Relaxed structures from a DFT study of a free-standing 0.46 nm diameter [110] nanowire of Pt2Si (I4/mmm); 6 atoms per repeat

They can include metastable forms, forms that only their symmetry keeps from distorting, and reference structures, such as a clean host or a free molecule. Many lattices were held, and may come from another functional.

A wire (4 Pt and 2 Si atoms), relaxed in PBEsol:
6
Lattice="5.5815 0 0 0 14 0 0 -7 12.1244" pbc="T F F"
Pt 1.395 1.718 6.062
Pt 4.186 1.718 6.062
Si 0 3.5 6.063
Si 2.791 3.5 6.062
Pt 1.395 5.282 6.062
Pt 4.186 5.282 6.062

A wire (4 Pt and 2 Si atoms, spin-polarized), relaxed in r2SCAN:
6
Lattice="5.5815 0 0 0 14 0 0 -7 12.1244" pbc="T F F"
Pt 1.395 1.725 6.062
Pt 4.186 1.725 6.062
Si 0 3.5 6.062
Si 2.791 3.5 6.062
Pt 1.395 5.275 6.062
Pt 4.186 5.275 6.062
